{"compound": "rhombohedral Ti2Se3", "space_group": "R-3c", "method": "HSE06", "remark": "doubtful", "calculated direct band gap [eV]": 0.652}
{"compound": "tetragonal ordered ZnSn0.5Si0.5As2(100) slab", "space_group": "I-42m", "system": "d_slab = 5.7 Å", "method": "HISS", "calculated direct band gap [eV]": 1.014}
{"compound": "orthorhombic Bi2SeO6", "space_group": "Ccce", "method": "rVV10", "calculated direct band gap [eV]": 2.266}
{"compound": "tetragonal Li2ZnSiS4(100) slab", "space_group": "I-4", "system": "d_slab = 5.5 Å", "method": "PBEsol", "calculated direct band gap [eV]": 2.898}
{"compound": "trigonal YInSnBr6(11-20) slab", "space_group": "P312", "system": "d_slab = 3.7 Å", "method": "HSE06", "calculated direct band gap [eV]": 3.260}
{"compound": "tetragonal germanium ditelluride(110) slab", "space_group": "I-42d", "system": "d_slab = 12.4 Å", "method": "HSE06", "calculated direct band gap [eV]": 0.814}
{"compound": "rhombohedral cesium dibromoiodide(10-10) slab", "space_group": "R-3m", "system": "d_slab = 14.8 Å", "method": "HSE12", "calculated direct band gap [eV]": 3.328}
{"compound": "PtGeTe", "space_group": "Pca21", "system": "(010) surface, 12.6 Å film", "method": "HSE06", "calculated direct band gap [eV]": 0.710}
{"compound": "monoclinic Hg4TeSO8", "space_group": "P2", "system": "two-dimensional crystal, 2 monolayers", "method": "rev-vdW-DF2", "calculated direct band gap [eV]": 1.554}
{"compound": "Ta2W2O11", "space_group": "R-3m", "method": "PBEsol", "calculated direct band gap [eV]": 2.824}
{"compound": "orthorhombic IrPTe", "space_group": "Pca2_1", "method": "HSE06", "calculated direct band gap [eV]": 2.148}
{"compound": "LaHBr2", "space_group": "P63/mmc", "system": "sheet, 3 layers", "method": "HSE06+D3", "calculated direct band gap [eV]": 5.101}